Simulation summary

SnSbSe3 (R-3) by rVV10 → average volume per atom 29.4 Å³ per atom
Hf2GaSb3 (P-4m2), at 1.5 GPa by TPSS → calculated bandgap energy 0.00 eV
TiRuPtAl (F-43m) by LDA (remark: without LO-TO splitting) → ω_max(Γ) 309 1/cm
TaRhCoZn (I-4m2), at 10 GPa by HSE06 → average volume per atom 13.0 Å³ per atom
LuPdCuSn (F-43m) by HSE06 → average volume per atom 18.2 Å³ per atom
ZrPtS3Te (P3m1), -0.5% biaxial strain in the (0001) plane by HSE06+D3(BJ) → average volume per atom 21.2 Å³ per atom
TaNb2Mo2Rh (I4mm), at 8 GPa by HSE06 → calculated bandgap energy 0.00 eV
La2LiCuSi2 (P-6m2) by vdW-DF3-opt2 → average volume per atom 21.8 Å³ per atom
Pt4NbV3 (I4/mmm) by r2SCAN+D3(BJ) → electronic density of states near the Fermi level (within about 0.2 eV) 0.596 states/eV per atom
La2Al3Ga (Pmm2), on the lattice of La2Al3Si by r²SCAN → average nearest-neighbor distance 2.776 Å, mean distance between the gallium site and the 3 closest atoms 2.494 Å
WMo (Fd-3m) by TPSS → electronic density of states near the Fermi level (within about 0.2 eV) 0.540 states/eV per atom
Cs2Mg2PAs (P4mm) by LDA (remark: doubtful) → directional harmonic mean hole mass ⟨1/mh*⟩⁻¹ 0.747 m_0